ErCu2As2 (P-3m1) was studied in r2SCAN meta-GGA, where its atomic volume equals 18.3 Å³ per atom.

Within MN12-SX, HgInSb (C2/m) is found to have an average DOS within approximately ±0.2 eV of the Fermi level of 0.302 states/eV per atom.

Within r2SCAN meta-GGA, Sn₅S₇ (P3̄m1) is found to have a calculated energy band gap of 0.00 eV.

Within r2SCAN meta-GGA, AgIrCu2Al2 (Fmm2) is found to have a ΔHf of -0.02 eV per atom.

H₄CoO₂F₂ (C2/m) was studied in BEEF-vdW, where its magnetic moment equals 0.33 μB per atom.

When unstrained SiO2 (moganite, C2/c) is measured, the refractive index is 1.52 (at 589 nm, mean index). coesite (SiO2) (C2/c) (+0.8% biaxial strain in the (010) plane) was studied in G0W0+BSE, where its BSE refractive index at 589 nm equals 1.598.

ScCr₂AlO₆ (R3) was studied in DFT (PBEsol), where its unit-cell parameter a equals 5.001 Å, its unit cell dimension c equals 13.54 Å, its density equals 4.618 g/cm3, its nearest-neighbor distance averaged over all atoms equals 1.936 Å, its d_min(Sc–first shell) equals 2.024 Å and its maximum first-shell bond length around scandium equals 2.190 Å.

Within r2SCAN+D4, C₃H₃ClN₂O₃ (P2₁/m) is found to have an electron effective mass m* of 4.16 m₀.

Hf2W2N3 (Imm2) (-2% biaxial strain in the (010) plane) was studied in r2SCAN meta-GGA, where its average DOS within approximately ±0.2 eV of the Fermi level equals 0.451 states/eV per atom, its E_strained − E_unstrained equals 21.97 meV/atom and its direction-averaged in-plane stress σip (positive for tension) equals -15.28 GPa.

Within DFT (PBEsol), MgCu2GeTe4 (Amm2) is found to have an atomic volume of 28.1 Å³ per atom.

VZnCd2Sn3 (C2/m) was studied in SevenNet-l3i5 (machine-learned potential) (remark: not the ground state; doubtful: it relaxed to a cell whose proportions differ from the given one's by over 8%), where its compression modulus equals 50 GPa.

Within GW (G0W0 from r2SCAN), ordered Bi₂Te₂Se₀.₅S₀.₅ (P2/m) is found to have a calculated direct gap Eg,dir of 0.699 eV.

Within OFR2, ZrW₂CrN₂ (P4mm) is found to have a ΔHf of -0.70 eV per atom.

Within DFT (PBEsol), BeCd₂SSe₂ (Cm) is found to have an electron effective mass m* of 0.14 m₀.

Within DFT (PBEsol), Cr₂C (I4/mcm) is found to have an average DOS within approximately ±0.2 eV of the Fermi level of 0.870 states/eV per atom.

Within SCAN+rVV10, ordered Ga₀.₄Al₀.₆As (Cm) is found to have a hole effective mass (harmonic mean over directions) of 0.197 m₀.